DFT results

r2SCAN+rVV10 run on isolated slab with 5 metal-atom layers built from bulk P21/c HfO2 in the (-111) orientation, 4 HF adsorbed on each surface per 44 Å² cell (remark: the same calculation in HSE06 missed its lab check; sensitive to the arrangement of H; the k-mesh can miss a band edge) finished: IP (bulk VBM, average of both sides) = 6.66 eV
HSE06 on r2SCAN+rVV10 geometries run on a free-standing (110) film of 2 cation layers cut from non-polar orthorhombic (Pbcn) Hf0.5Zr0.5O2, indexed on a 5.0 × 5.7 × 5.2 Å cell, Hf and Zr in alternate planes, bare (remark: not checked against measurements; the film left that phase as it relaxed, and what it became depends on the search; the k-mesh can miss a band edge) finished: mean IE of the two faces = 7.31 eV, mean of the top- and bottom-surface EAs = 1.59 eV, theoretical band gap (counting any surface states) = 5.72 eV
HSE06 on r2SCAN+rVV10 geometries run on slab model of the orthorhombic Pbcn ZrO2 (001) surface (free-standing, 8 cation layers), pristine surface, indexed using lattice parameters 5.0, 5.6 and 5.2 Å (remark: not checked against measurements; the Pbcn crystal isn't quite a minimum; the film left that phase as it relaxed, and what it became depends on the search; the k-mesh can miss a band edge) finished: mean IE of the two faces = 8.40 eV, mean of the top- and bottom-surface EAs = 3.36 eV, theoretical band gap (counting any surface states) = 5.04 eV